Relaxed structures from a DFT study of the recoil ejection of S from the surface of initially bare Cu(110), then modified (added S: 16.7 per nm²)

They can include metastable forms, forms that only their symmetry keeps from distorting, and reference structures, such as a clean host or a free molecule. Many lattices were held, and may come from another functional. Learned potentials proposed many of the starting structures, and made any amorphous part.

A slab (64 Cu and 12 S atoms), relaxed in r2SCAN with the first 24 atoms held:
76
Lattice="10.07 0 0 0 7.1206 0 0 0 26" pbc="T T F"
Cu 1.259 1.78 2
Cu 3.776 1.78 2
Cu 6.294 1.78 2
Cu 8.811 1.78 2
Cu 1.259 5.34 2
Cu 3.776 5.34 2
Cu 6.294 5.34 2
Cu 8.811 5.34 2
Cu 0 0 3.259
Cu 2.518 0 3.259
Cu 5.035 0 3.259
Cu 7.552 0 3.259
Cu 0 3.56 3.259
Cu 2.518 3.56 3.259
Cu 5.035 3.56 3.259
Cu 7.552 3.56 3.259
Cu 1.259 1.78 4.518
Cu 3.776 1.78 4.518
Cu 6.294 1.78 4.518
Cu 8.811 1.78 4.518
Cu 1.259 5.34 4.518
Cu 3.776 5.34 4.518
Cu 6.294 5.34 4.518
Cu 8.811 5.34 4.518
Cu 2.513 0 5.788
Cu 5.038 0 5.783
Cu 7.556 0 5.842
Cu 10.064 0 5.805
Cu 2.513 3.56 5.793
Cu 5.038 3.56 5.784
Cu 7.556 3.56 5.839
Cu 10.062 3.56 5.798
Cu 1.263 1.78 7.052
Cu 3.784 1.778 7.054
Cu 6.297 1.78 7.059
Cu 8.783 1.778 7.119
Cu 1.262 5.34 7.052
Cu 3.784 5.342 7.054
Cu 6.297 5.34 7.059
Cu 8.783 5.342 7.118
Cu 0.016 0 8.328
Cu 2.532 0 8.287
Cu 5.054 0 8.26
Cu 0.03 3.56 8.312
Cu 2.542 3.56 8.294
Cu 5.052 3.56 8.253
Cu 7.511 0 8.468
Cu 7.526 3.56 8.456
S 9.038 1.799 9.604
S 9.038 5.323 9.604
Cu 1.232 1.783 9.743
Cu 3.825 1.786 9.661
Cu 1.232 5.337 9.743
Cu 3.825 5.334 9.662
S 5.916 0.003 10.319
S 5.946 3.565 10.294
S 2.457 0 10.621
S 2.452 3.559 10.664
Cu 8.084 0 11.003
Cu 8.1 3.563 11.042
Cu 5.741 1.809 11.655
Cu 5.741 5.321 11.658
Cu 1.682 0 12.749
S 9.427 0.001 12.778
Cu 2.499 3.56 12.926
S 8.674 3.561 13.196
Cu 7.784 1.379 13.344
Cu 7.786 5.743 13.345
Cu 0.339 2.181 13.423
Cu 0.34 4.94 13.424
Cu 4.94 3.564 13.503
Cu 4.016 0.002 13.829
S 5.651 1.573 13.863
S 5.652 5.553 13.866
S 2.404 1.7 14.111
S 2.404 5.421 14.11
